| Crystal | System | Method | Remark | E_ads before reaction (negative = bound) [eV] |
|---|---|---|---|---|
| clean Si(001)-2×1 with rebonded SB steps | reaction C2H4(g) → C2H4* (addition to dangling bonds; one C atom bonds to each site) at two neighbouring rebonded atoms at a step's foot (bare Si and bare Si), 4.73 nm² cell | rev-vdW-DF2//r2SCAN+rVV10 | not checked against measurements; the steps were kept buckled, though a level form with spins is lower in some methods | -0.71 |